Computed values

AlGa3Sb3N (Pmm2) | GGA-PBEsol | DOS near EF (about ±0.2 eV): 0.133 states/eV per atom | GH: 32.02 GPa | Young's modulus (Voigt–Reuss–Hill average): 82.05 GPa | isotropic Poisson ratio (VRH): 0.281 | longitudinal wave velocity of the polycrystalline aggregate: 4.321 km/s | transverse sound velocity vt of the polycrystalline aggregate: 2.384 km/s
Ti3Ta3CN2 (P3m1) | r²SCAN | DOS near EF (about ±0.2 eV): 0.455 states/eV per atom
Sr2N2Cl (C2/c) | HISS (remark: doubtful: a missing or small moment may come from starting with too little spin, or none) | DOS near EF (about ±0.2 eV): 0.128 states/eV per atom
SrIr2Zn (R-3m) | HSE03+SOC | DOS near EF (about ±0.2 eV): 0.532 states/eV per atom | ⟨vF⟩: 3.767 10⁵ m/s
PtTaZr (P4/nmm) | M06-SX | DOS near EF (about ±0.2 eV): 0.299 states/eV per atom
B2 AlRu, under +1.5% shear between [001] and [110] | HSE06 | DOS near EF (about ±0.2 eV): 0.623 states/eV per atom | ⟨vF⟩: 6.769 10⁵ m/s | strain energy Es: 1.241 meV/atom | τ_shear: 2.011 GPa
MnFe2Pt3 (P2/m) | TASK (remark: not the ground state) | DOS near EF (about ±0.2 eV): 0.527 states/eV per atom | spin polarization around the Fermi energy: -51.25 % | max. atomic spin moment ms: 4.101 Bohr magnetons
Ca2LuS3 (P-3m1) | HSE06 | DOS near EF (about ±0.2 eV): 0.194 states/eV per atom
Pt2Mo-type Ni2Mo | WC | DOS near EF (about ±0.2 eV): 0.724 states/eV per atom | ⟨vF⟩: 3.814 10⁵ m/s
Au3AgBi2 (I4/mmm) | r2SCAN+SOC | DOS near EF (about ±0.2 eV): 0.427 states/eV per atom
Li2PdAl (F-43m), on the lattice of Li2AgAl | BLYP | DOS near EF (about ±0.2 eV): 0.419 states/eV per atom | ⟨vF⟩: 7.779 10⁵ m/s | free-carrier plasma energy averaged over all directions: 6.681 eV | ρ0λ averaged over transport directions: 9.367 10⁻¹⁶ Ω m²
AlPdCaSi2 (I-4m2), +3.6% biaxial strain in (100), no Poisson relaxation | GGA-PBEsol | DOS near EF (about ±0.2 eV): 0.226 states/eV per atom | strain energy Es: 32.04 meV/atom | mean biaxial stress (tension positive): 7.627 GPa
Y3Ru2Pt (P4/mmm), on the lattice of Y3Ru2Ni | HSE06 | DOS near EF (about ±0.2 eV): 0.284 states/eV per atom
SnAl7Ba2 (P-4m2) | HSE06 | DOS near EF (about ±0.2 eV): 0.209 states/eV per atom
Pd2AuZn3 (P4/mmm), +1.5% biaxial strain in the (001) plane, other dimensions held | r²SCAN | DOS near EF (about ±0.2 eV): 0.305 states/eV per atom | strain energy Es: 6.027 meV/atom | mean biaxial stress (tension positive): 4.303 GPa
Cd3RuFe2 (P4/mmm) | PBEsol+SOC | DOS near EF (about ±0.2 eV): 0.840 states/eV per atom | max. atomic spin moment ms: 2.599 Bohr magnetons | maximum absolute site-resolved orbital moment m_orb: 0.127 Bohr magnetons
RhLaCa2Sr (P4/mmm), using the SrCa2LaNi cell parameters | vdW-DF | DOS near EF (about ±0.2 eV): 0.790 states/eV per atom
ZnRh2Ir (I4/mmm) | GGA-PBEsol | DOS near EF (about ±0.2 eV): 0.729 states/eV per atom | ⟨vF⟩: 3.632 10⁵ m/s | GH: 118.3 GPa | Young's modulus (Voigt–Reuss–Hill average): 309.4 GPa | elastic stiffness c11: 367.5 GPa | elastic stiffness c12: 214.5 GPa
Zn3AuSc3Si2 (P-62m) | LDA (VWN) | DOS near EF (about ±0.2 eV): 0.257 states/eV per atom
Ti2CuAg3 (P-6m2), -1.5% biaxial strain in the (11-20) plane | HSE03 | DOS near EF (about ±0.2 eV): 0.622 states/eV per atom | strain energy Es: 5.186 meV/atom | mean biaxial stress (tension positive): -3.685 GPa
Zn4ScEu (Pmmm) | LDA | DOS near EF (about ±0.2 eV): 0.885 states/eV per atom | spin polarization around the Fermi energy: 38.92 % | max. atomic spin moment ms: 6.650 Bohr magnetons
BaNi2Si2 (C2/m) | rSCAN | DOS near EF (about ±0.2 eV): 0.366 states/eV per atom
Tl2Te (C2/m), on the lattice of In2Te | r²SCAN | DOS near EF (about ±0.2 eV): 0.191 states/eV per atom
PtZrS3Te (P3m1), using the ZrHfS3Te cell parameters | LDA | DOS near EF (about ±0.2 eV): 0.206 states/eV per atom